* Ru(acac)3* → Ru(CH3C(O)CHC(CH2)O)(acac)2* + H* on CH3-modified Ru(0001) (CH3 coverage 5.0 nm⁻²), 1.59 nm² cell, acac: acetylacetonate: optB88-vdW//rev-vdW-DF2 (remark: the same calculation in rev-vdW-DF2 missed its lab check on clean surfaces' barriers) activation barrier relative to the adsorbed reactant 0.27 eV, ΔETS relative to the clean surface (gas-phase reference for both) 1.55 eV
* reaction Rh(acac)(cod)* → Rh(acac)* + cod* on Rh(211) precovered with 7.9 NH per nm², 1.78 nm² cell, acac: acetylacetonate, cod: 1,5-cyclooctadiene: rev-vdW-DF2 (remark: this method missed its lab check on clean surfaces' barriers; the surface itself rearranges; the path may rise further; only an estimate, as no saddle converged) activation barrier relative to the adsorbed reactant 1.72 eV, apparent activation energy relative to the gas-phase reactant 0.38 eV